At the r²SCAN level, orthorhombic CdGeAsP [I2_12_12_1, No. 24] shows a shear elastic modulus of 34.7 GPa, an E of 88.8 GPa, a Poisson's ratio σ of 0.28, a theoretical density of 5.07 g/cc, a B of 67.2 GPa and a universal anisotropic index of 0.67.

According to r2SCAN+rVV10, monoclinic C9H4MnN2O4 [P2_1/c, No. 14] has a shear elastic modulus of 12.9 GPa, an E of 34.4 GPa, a Poisson's ratio σ of 0.33, a theoretical density of 2.17 g/cc, a B of 24.1 GPa and a universal anisotropic index of 6.7.

At the r2SCAN+rVV10 level, monoclinic PtTa2Te6 [C2/m, No. 12] shows a shear elastic modulus of 14.8 GPa, an E of 39.4 GPa, a Poisson's ratio σ of 0.33, a theoretical density of 8.92 g/cc, a B of 35.2 GPa and a universal anisotropic index of 3.6.

According to r²SCAN, rhombohedral AgBS2 [R3c, No. 161] has a shear elastic modulus of 8.5 GPa, an E of 23.5 GPa, a Poisson's ratio σ of 0.38, a theoretical density of 3.58 g/cc, a B of 27.1 GPa and a universal anisotropic index of 2.5.